Formula & Symmetry & System & Method & Remark & Result \\
\hline
YCuIn & P-62m & (11-21) surface & r²SCAN & - & γ_surf 1.19 J/m^2 \\
NaTaO3(001) with a Cr(110) overlayer & - & - & r²SCAN+rVV10 & - & interfacial spacing d 1.28 Å \\
Fm-3m Al(111) on P-3m1 MgI2(01-11), fit 4 & - & - & r²SCAN+rVV10 with HSE06 band edges & this method failed a lab check: a barrier's change between two metals on one substrate & Schottky barrier to the conduction band 1.81 eV; Schottky barrier to the valence band 2.33 eV \\
P213 CoSi(100) on P63/mmc YCuO2(11-22) & - & - & r²SCAN+rVV10 & this method failed a lab check: work of separation & interfacial work of separation 1.81 J/m^2 \\
P2/c InNbO4(110) on Fm-3m PbS(110) & - & - & r²SCAN+rVV10 with HSE06 band edges & - & valence band offset of InNbO4 with respect to PbS -3.26 eV; conduction band offset of InNbO4 with respect to PbS 1.16 eV \\
tetragonal CaWO4(101) on a hexagonal ZnO(10-10) substrate & - & - & r²SCAN+rVV10 & - & interfacial work of separation 0.954 J/m^2; minimum distance across the interface d_min 2.00 Å; interface dipole (ID) -1.18 eV \\
tetragonal HfO2(101) on an InSe(0001) (P63/mmc) substrate & - & - & r²SCAN+rVV10 & - & interfacial work of separation 0.355 J/m^2; minimum distance across the interface d_min 3.09 Å; interface dipole (ID) 0.324 eV \\
monoclinic Ta2O5(100) on a rhombohedral CaSnO3(0001) substrate & - & - & r²SCAN+rVV10 & - & interfacial work of separation 0.795 J/m^2; minimum distance across the interface d_min 2.25 Å; interface dipole (ID) 2.83 eV \\
hexagonal Co(0001)/SiO2(101) (P41212) Schottky contact & - & - & r²SCAN+rVV10 with HSE06 band edges & this method failed a lab check: a barrier's change between two metals on one substrate & Schottky barrier to the conduction band 3.24 eV; Schottky barrier to the valence band 4.32 eV \\
Cd28O5S23 & P-4m2 & - & an estimate of the branch point (r²SCAN+rVV10) & - & branch-point energy relative to the valence band maximum 1.48 eV \\
cubic Fe4N(110)/tetragonal ZnSiAs2(110) Schottky contact & - & - & r²SCAN+rVV10 with HSE06 band edges & this method failed a lab check: a barrier's change between two metals on one substrate & Schottky barrier to the conduction band 1.04 eV; Schottky barrier to the valence band 0.651 eV \\
tetragonal ZrO2(100)/monoclinic HfSe3(001) stack, lattice match 2 & - & - & r²SCAN+rVV10 with HSE06 band edges & - & valence band offset of ZrO2 with respect to HfSe3 -0.728 eV; conduction band offset of ZrO2 with respect to HfSe3 4.14 eV \\
cubic PbTe(110)/orthorhombic Ba2ZnAs2(010) stack & - & - & r²SCAN+rVV10 with HSE06 band edges & - & valence band offset of PbTe with respect to Ba2ZnAs2 -0.400 eV; conduction band offset of PbTe with respect to Ba2ZnAs2 -1.13 eV \\
Si/Ge0.90625Sn0.09375 on Si0.72Ge0.28(001) & - & - & HSE06 with spin–orbit coupling & - & conduction band offset of Ge0.90625Sn0.09375 with respect to Si 0.503 eV; valence band offset of Si with respect to Ge0.90625Sn0.09375 -1.15 eV; computed E_g(Si) 0.940 eV; computed E_g(Ge0.90625Sn0.09375) 0.296 eV \\
GaAs0.8125P0.1875/In0.1875Al0.8125As0.0625P0.9375 heterojunction grown on GaAs(001) & - & - & HSE06 with spin–orbit coupling & - & conduction band offset of In0.1875Al0.8125As0.0625P0.9375 with respect to GaAs0.8125P0.1875 -0.241 eV; valence band offset of GaAs0.8125P0.1875 with respect to In0.1875Al0.8125As0.0625P0.9375 0.765 eV; computed E_g(GaAs0.8125P0.1875) 1.46 eV; computed E_g(In0.1875Al0.8125As0.0625P0.9375) 1.98 eV \\
hexagonal Cr2AlC(0001)/cubic ZnS(111)A Schottky contact & - & - & r²SCAN+rVV10 with HSE06 band edges & this method failed a lab check: a barrier's change between two metals on one substrate & Schottky barrier to the conduction band 0.763 eV; Schottky barrier to the valence band 2.64 eV \\
tetragonal In(110)/tetragonal MgSb2O6(100) Schottky contact, lattice match 2 & - & - & r²SCAN+rVV10 with HSE06 band edges & this method failed a lab check: a barrier's change between two metals on one substrate & Schottky barrier to the conduction band 0.0730 eV; Schottky barrier to the valence band 3.20 eV \\
ZnCr5S6 & P-31m & (11-21) facet & r²SCAN & - & work function φ 4.47 eV \\
monolayer GeSe stacked on monolayer WSi2N4 & - & - & r²SCAN+rVV10 with HSE06 band edges & this method failed a lab check: barrier for holes & valence band offset of WSi2N4 with respect to GeSe -0.760 eV \\
tetragonal Mo3B2(110)/cubic SrCl2(111) Schottky contact & - & - & r²SCAN+rVV10 with HSE06 band edges & this method failed a lab check: a barrier's change between two metals on one substrate & Schottky barrier to the conduction band 2.40 eV; Schottky barrier to the valence band 4.25 eV \\
LaTa/a-Al2O3 interface & - & - & r²SCAN with HSE06 band edges & a learned potential made the glass; doubtful & Schottky barrier to the valence band 4.98 eV \\
Fm-3m Pt(110) on Pnma NdGaO3(001) & - & - & r²SCAN+rVV10 with HSE06 band edges & this method failed a lab check: a barrier's change between two metals on one substrate; 4f levels left out & Schottky barrier to the conduction band 3.35 eV; Schottky barrier to the valence band 2.33 eV \\
R-3m RbYS2(0001) on Fm-3m BaTe(100) & - & - & r²SCAN+rVV10 & - & interfacial work of separation 0.158 J/m^2; minimum distance across the interface d_min 3.68 Å; interface dipole (ID) -0.590 eV \\
polar orthorhombic hafnia-type ZrO2(100) with a Sb(0001) overlayer & - & - & r²SCAN+rVV10 & this method failed a lab check: a work of adhesion's change between two substrates & interfacial work of separation 0.370 J/m^2; work of adhesion (lesser of the work of separation and twice the metal surface energy) 0.369 J/m^2; contact angle θ 76.8 deg \\